r2SCAN ΔSCF run on zinc-blende GaP (space group F-43m), Cd on Ga's site next to a vacancy of P, charge -2, atom: P with 3 Ga at 2.32 to 2.33 Å and 1 Cd at 2.59 Å, 2.6 Å from the defect (remark: such values missed their lab check, which had only other elements; one k-point can split like atoms by about 0.3 eV) finished: core-level P 2p binding-energy shift (relative to the perfect crystal) = -1.03 eV, initial-state part of the P 2p shift (relative to the perfect crystal) = -0.97 eV, final-state (screening) part of the P 2p shift (relative to the perfect crystal) = -0.06 eV